First-principles data

crystal; symmetry; functional; remark; result
SSeTe4Zn6; #23; PET-OMAD-S (machine-learned potential); without LO-TO splitting; ω_max(Γ) 269 cm-1
AsGaO2S; #99; vdW-DF2; -; theoretical Eg (direct) 1.395 eV